First-principles data

an interstitial Ti in p-OSG (SiCOH), CH3/Si = 2/3 (charge state 0, averaged over the lowest-energy site in each cell) was studied in DD-PBE0 on r2SCAN geometries (remark: not checked against measurements; the glass is a bond-switching model; this method may prefer other sites), where its insertion energy relative to an isolated Ti atom equals -1.57 eV. Within r2SCAN, Be-Hf co-doped wurtzite AlN with 25% Be and 25% Hf on the cation sites (zero stress, one Al24Be12Hf12N48 SQS supercell, coherent switching path through the planar layered-hexagonal structure) (remark: the same calculation in r2SCAN+rVV10 missed its lab check; real films switch at far lower fields) is found to have an Ec,int from the path's maximum slope, forward direction of 17.2 MV/cm and an intrinsic coercive field for backward switching, from the steepest slope of the energy path of 15.2 MV/cm. Within rev-vdW-DF2, the reaction AlH3(N(CH3)3)* → AlH2(N(CH3)3)* + H* on Al/Sc-terminated Al3Sc(111) precovered with 2.5 (MeCp) per nm² (surface cell area 2.03 nm²) (remark: the surface itself rearranges; may include a further rebuilding of the surface) is found to have an Al-H bond length in the transition state (breaking bond) of 2.29 Å, a modulus of the imaginary harmonic frequency of the transition structure on a rigid slab of 241 1/cm, a total net Bader charge of the adsorbed species in the TS geometry of -0.60 e and a ZPE(TS) − ZPE(reactant state) of -0.05 eV. Within optB86b-vdW on r2SCAN geometries, Pd_i in tantalum mononitride (TaN) (space group No. 189) (remark: not checked against measurements; may not be converged with the cell's size; it pushes an atom of N off its site) is found to have a Pd defect formation energy (reference: elemental bulk Pd) of 7.48 eV.